DFT results

With GGA-PBEsol, we obtain for Zn3N2 (space group P63/mmc) a Hill-averaged shear modulus GH of 60.79 GPa, a Young's modulus E in the Hill approximation of 160.8 GPa, a c11 of 246.4 GPa, a c12 of 138.1 GPa, a c13 of 87.58 GPa and a c33 of 242.4 GPa.
Calculations on Li2MgCdAs2 (space group P-4m2) with MACE-MPA-0+D3(BJ) (machine-learned potential) yield a Hill-averaged shear modulus GH of 30.84 GPa, a Young's modulus E in the Hill approximation of 78.74 GPa, a c11 of 103.5 GPa, a c12 of 33.53 GPa, a c13 of 40.42 GPa and a c33 of 93.21 GPa.
With PET-MAD-S 1.6 (machine-learned potential), we obtain for Mg₄Pd₃Cu (space group Cmmm, orthorhombic) a Hill-averaged shear modulus GH of 29.49 GPa, a Young's modulus E in the Hill approximation of 79.33 GPa, a largest normal-mode wavenumber at the simulation cell's Brillouin-zone center of 309.9 1/cm, a relative energy vs. I4/mmm ordering of 0.800 meV/atom, a Poisson's ratio (Hill) of 0.345 and a longitudinal sound velocity vl (polycrystalline) of 4.413 km s⁻¹.
With SevenNet-0 (machine-learned potential), we obtain for BaSrLi₂S₂F₂ (space group P4mm, tetragonal) a Hill-averaged shear modulus GH of 25.82 GPa, a Young's modulus E in the Hill approximation of 66.19 GPa, a c11 of 92.24 GPa, a c12 of 26.46 GPa, a c13 of 37.24 GPa and a c33 of 69.86 GPa.
With r²SCAN, we obtain for Ti₆Ga₂O (space group Fm3̄m, cubic) a Hill-averaged shear modulus GH of 60.38 GPa, a Young's modulus E in the Hill approximation of 159.2 GPa, a c11 of 183.9 GPa, a c12 of 126.8 GPa, a c44 of 99.15 GPa and a Poisson's ratio (Hill) of 0.318.
With MACE-MPA-0 (machine-learned potential), we obtain for Zr₃PtNiZnAl₃ (space group P6̄, hexagonal) a Hill-averaged shear modulus GH of 51.97 GPa, a Young's modulus E in the Hill approximation of 137.0 GPa, a c11 of 180.6 GPa, a c12 of 82.20 GPa, a c13 of 109.7 GPa and a c33 of 168.3 GPa.
With MACE-MPA-0 (machine-learned potential), we obtain for MgCo₂AsP (space group I4mm, tetragonal) a Hill-averaged shear modulus GH of 25.44 GPa, a Young's modulus E in the Hill approximation of 71.33 GPa, a c11 of 170.3 GPa, a c12 of 82.10 GPa, a c13 of 96.99 GPa and a c33 of 211.9 GPa.
With PET-OMat-S (machine-learned potential), we obtain for TaNb₃Pt₂Si₄ (space group Cm, monoclinic) a Hill-averaged shear modulus GH of 75.35 GPa, a Young's modulus E in the Hill approximation of 201.2 GPa, a Poisson's ratio (Hill) of 0.335, a longitudinal sound velocity vl (polycrystalline) of 5.437 km s⁻¹, a vt (polycrystal) of 2.709 km s⁻¹ and a θD^el of 362.5 K.
Calculations on Pt4CoCu5 (space group C2/m) with EAM (force field) yield a Hill-averaged shear modulus GH of 48.49 GPa, a Young's modulus E in the Hill approximation of 133.4 GPa, a Poisson's ratio (Hill) of 0.376, a longitudinal sound velocity vl (polycrystalline) of 3.967 km s⁻¹, a vt (polycrystal) of 1.769 km s⁻¹ and a θD^el of 256.8 K.
Calculations on Hf₂Si (space group I4/mcm, tetragonal) with SevenNet-0 (machine-learned potential) yield a Hill-averaged shear modulus GH of 53.13 GPa, a Young's modulus E in the Hill approximation of 142.2 GPa, a c11 of 202.7 GPa, a c12 of 101.3 GPa, a c13 of 123.3 GPa and a c33 of 227.0 GPa.
Calculations on Sc₄Te₃S₄ (space group C2/m, monoclinic) with PET-OMat-S (machine-learned potential) yield a Hill-averaged shear modulus GH of 20.64 GPa, a Young's modulus E in the Hill approximation of 54.82 GPa, a Poisson's ratio (Hill) of 0.328, a longitudinal sound velocity vl (polycrystalline) of 4.304 km s⁻¹, a vt (polycrystal) of 2.177 km s⁻¹ and a θD^el of 252.1 K.
Calculations on MgSc2Te4 (space group R-3m) with PET-MAD-S 1.6+D3(BJ) (machine-learned potential) yield a Hill-averaged shear modulus GH of 19.88 GPa, a Young's modulus E in the Hill approximation of 49.43 GPa, a c11 of 76.32 GPa, a c12 of 17.71 GPa, a c13 of 15.94 GPa and a c33 of 45.67 GPa.